DFT results

| compound | space group | system | theory | remark | result | experimental value |
|---|---|---|---|---|---|---|
| beta-Si3N4 | P63/m | (0001) surface, 7.3 Å film | PBE+D3 | doubtful: it includes the strain energy of another functional's geometry | surface energy γ 2.95 J/m^2 | Si3N4 (phase not stated): mean surface energy 1.8 J/m² (powder, clean, not oxidised) |
| SnSi5Ge3C3 | Cm | - | PET-OMat-S (machine-learned potential) | - | longitudinal sound speed in the polycrystalline material 6.738 km/s; transverse elastic wave velocity in the polycrystal 3.985 km/s; θD^el 517.4 K | - |